Computed values

Q: What does r²SCAN+rVV10 give for the band of the Si-O stretch of OH bonded to Hf and Si (one mode per cell) at the reacting site after the step O-HfBr3* + H2O → O-HfBr2(OH)* + HBr (earlier: HfBr4 binds at O-H and loses Br as HBr) on α-cristobalite SiO2(101) with 4.9 single silanols per nm² (1.6 nm² cell) (remark: not checked against measurements; the product may have lower forms)?
A: The infrared intensity (per cell, field normal to the surface) is 29 km/mol.